DFT results

With r²SCAN with spin–orbit coupling, we obtain for negative charge carriers (e⁻) in tetragonal Cu2HgSiS4 [No. 121] (remark: The undoped crystal's own electrons and holes change the coefficient by 10 μV/K or more up to 10¹⁸ per cm³ at 900 K, and the second set's often at heavier doping and lower temperature too. Those values hang on the gap, and on giving electrons and holes the same relaxation time. r2SCAN usually makes a gap too narrow. HSE06 gives these bands a gap of 1.56 eV) a Seebeck coefficient S at T = 600 K and doping concentration 1e+18 cm⁻³ of -384 μV/K, a Seebeck coefficient S at T = 600 K and doping concentration 1e+19 cm⁻³ of -202 μV/K and a Seebeck coefficient S at T = 600 K and doping concentration 1e+20 cm⁻³ of -99 μV/K.

With r²SCAN with spin–orbit coupling, we obtain for holes in KVO2(SeO4)·3H2O [P21] (remark: The holes are so heavy that they may hop rather than move in bands, which the calculation assumes) a Seebeck coefficient S at T = 600 K and doping concentration 1e+18 cm⁻³ of 800 μV/K, a Seebeck coefficient S at T = 600 K and doping concentration 1e+19 cm⁻³ of 602 μV/K, a Seebeck coefficient S at T = 600 K and doping concentration 1e+20 cm⁻³ of 403 μV/K and a Seebeck coefficient S at T = 600 K and doping concentration 1e+21 cm⁻³ of 199 μV/K.